Simulation summary

trigonal CdCoIO$_{6}$ (space group P312)
functional: DFT-r2SCAN
mean Bader basin volume (Cd): 14.3 Å³
mean Bader basin volume (Co): 7.1 Å³
mean Bader basin volume (I): 8.7 Å³
mean Bader basin volume (O): 12.5 Å³

tetragonal CsK2MnH6 (space group I4/mmm, No. 139)
functional: DFT-r2SCAN
nearest neighbours (Mn–H): 1.65 Å
nearest neighbours (K–H): 2.65 Å
nearest neighbours (Cs–H): 2.97 Å

monoclinic Ba$_{2}$YUS$_{6}$ (space group P2$_{1}$/c)
functional: DFT-HSE06
calculated band gap: 2.6 eV

monoclinic sodium cadmium sulfate (Na$_{2}$Cd(SO$_{4}$)$_{2}$) (space group C2/c)
functional: r2SCAN with spin–orbit coupling
valence spin splitting: 0.00 meV
valence spin splitting coefficient α: 0.00 eV Å
conduction spin splitting: 0.00 meV
conduction spin splitting coefficient α: 0.00 eV Å

tetragonal Cu$_{4}$Zn (space group I4/m)
functional: DFT-r2SCAN
electrons per atom (filled shells, Cu 3d): 9.8
band centre from the Fermi level (filled shells, Cu 3d): -3.17 eV
electrons per atom (filled shells, Zn 3d): 10
band centre from the Fermi level (filled shells, Zn 3d): -7.72 eV

tetragonal TiRhPdAl (space group I-4m2)
functional: DFT-r2SCAN
mean Bader charge (Ti): 1.48 e
mean Bader charge (Rh): -1.68 e
mean Bader charge (Pd): -1.37 e
mean Bader charge (Al): 1.56 e

orthorhombic La$_{3}$Pt$_{4}$Ge$_{4}$ (space group Immm)
functional: DFT-r2SCAN
mean Bader basin volume (La): 21.5 Å³
mean Bader basin volume (Pt): 24.2 Å³
mean Bader basin volume (Ge): 18.6 Å³

monoclinic PrTa$_{3}$O$_{9}$ (space group P2$_{1}$/m)
functional: DFT-r2SCAN
mean Bader charge (Pr): 2.30 e
mean Bader charge (Ta): 3.05 e
mean Bader charge (O): -1.27 e